First-principles data

[r2SCAN] La2O2Te (lanthanum oxytelluride) in P63/mmc, T = 300 K: median free path (heat carriers) = 39 nm, median speed (heat carriers) = 2.3 km/s, median lifetime (heat carriers) = 15 ps
[r2SCAN] Ba3Cu2O5 in Immm, T = 300 K: median free path (heat carriers) = 27 nm, median speed (heat carriers) = 2.6 km/s, median lifetime (heat carriers) = 10 ps
[r²SCAN+rVV10] CuHgInTe3 in Cm, at 300 K: median free path (heat carriers) = 72 nm, median speed (heat carriers) = 1.6 km/s, median lifetime (heat carriers) = 44 ps
[r2SCAN] AuCrSnSe3 in Cmcm, T = 300 K: median free path (heat carriers) = 36 nm, median speed (heat carriers) = 1.6 km/s, median lifetime (heat carriers) = 22 ps
[r2SCAN] Na3CoO2 in P42/mnm, T = 300 K: median free path (heat carriers) = 12 nm, median speed (heat carriers) = 2.3 km/s, median lifetime (heat carriers) = 4.2 ps
[r2SCAN] melilite-type Ba2MgGe2O7, T = 600 K: median free path (heat carriers) = 19 nm, median speed (heat carriers) = 2.4 km/s, median lifetime (heat carriers) = 6.4 ps
[r2SCAN] orthorhombic inverse perovskite Ca3GeO in Pnma, T = 600 K: median free path (heat carriers) = 1.5 nm, median speed (heat carriers) = 2.1 km/s, median lifetime (heat carriers) = 0.71 ps
[r2SCAN] CaCoN in P42/mmc, at 300 K: median free path (heat carriers) = 26 nm, median speed (heat carriers) = 3.8 km/s, median lifetime (heat carriers) = 7.3 ps
[r²SCAN+rVV10] LuSBr in Pmmn, T = 300 K: median free path (heat carriers) = 27 nm, median speed (heat carriers) = 1.8 km/s, median lifetime (heat carriers) = 16 ps
[r²SCAN+rVV10] Ba4GeP4 in P-43n, at 600 K: median free path (heat carriers) = 51 nm, median speed (heat carriers) = 2.1 km/s, median lifetime (heat carriers) = 22 ps
[r2SCAN] Li2ZrTeO6 in R3, at 300 K: median free path (heat carriers) = 30 nm, median speed (heat carriers) = 4.1 km/s, median lifetime (heat carriers) = 6.2 ps
[r2SCAN] MgPdF6 in P-31c, T = 300 K: median free path (heat carriers) = 32 nm, median speed (heat carriers) = 2.6 km/s, median lifetime (heat carriers) = 12 ps
[r²SCAN+rVV10] rock-salt BaS in Fm-3m, at 300 K: median free path (heat carriers) = 120 nm, median speed (heat carriers) = 2.1 km/s, median lifetime (heat carriers) = 47 ps
[r2SCAN] InGaN2 in Pmc21, T = 300 K: median free path (heat carriers) = 270 nm, median speed (heat carriers) = 3.1 km/s, median lifetime (heat carriers) = 85 ps
[r2SCAN] Mg2ZnSe2S in Cmc21, T = 300 K: median free path (heat carriers) = 150 nm, median speed (heat carriers) = 2.2 km/s, median lifetime (heat carriers) = 59 ps
[r2SCAN] RhSbS3 in Pnma, T = 600 K: median free path (heat carriers) = 9.4 nm, median speed (heat carriers) = 2.2 km/s, median lifetime (heat carriers) = 5.8 ps
[r2SCAN] Dy3BeCrS7 in P63, at 300 K: median free path (heat carriers) = 44 nm, median speed (heat carriers) = 2.4 km/s, median lifetime (heat carriers) = 14 ps
[r2SCAN] Gd2HfO5 in Cmcm, at 300 K: median free path (heat carriers) = 51 nm, median speed (heat carriers) = 2.6 km/s, median lifetime (heat carriers) = 17 ps
[r2SCAN] delta-Ni2Al3, T = 300 K: median free path (heat carriers) = 53 nm, median speed (heat carriers) = 4.1 km/s, median lifetime (heat carriers) = 11 ps
[r²SCAN+U] CuNi2IrO6 in R3, at 300 K: median free path (heat carriers) = 49 nm, median speed (heat carriers) = 3.1 km/s, median lifetime (heat carriers) = 14 ps
[r²SCAN+rVV10] monoclinic GeP in C2/m, at 300 K: median free path (heat carriers) = 110 nm, median speed (heat carriers) = 2.5 km/s, median lifetime (heat carriers) = 37 ps
[r²SCAN+rVV10] KNdSiS4 in P21, T = 600 K: median free path (heat carriers) = 7.2 nm, median speed (heat carriers) = 2.1 km/s, median lifetime (heat carriers) = 3.3 ps
[r²SCAN+U] Fe2Ge3O8 in C2/m, T = 300 K: median free path (heat carriers) = 84 nm, median speed (heat carriers) = 3.9 km/s, median lifetime (heat carriers) = 17 ps
[r²SCAN+U] SrCaMnGaO5 in C2, T = 300 K: median free path (heat carriers) = 35 nm, median speed (heat carriers) = 3.4 km/s, median lifetime (heat carriers) = 8.3 ps